When a surface Rh atom (bonded to 9 Rh, and to O of the adsorbate; 0.1 Å above the adsorbate-free surface's top heavy atom; one of 3 alike) beside intact adsorbed Si(OEt)4 on bare Rh(111) (coverage 1.01 per nm²) is calculated with r²SCAN+rVV10, the shortest Rh-Rh bond distance is 2.67 Å, the length of the longest rhodium–rhodium bond is 2.72 Å and the d(Rh–O_ads) is 2.34 Å.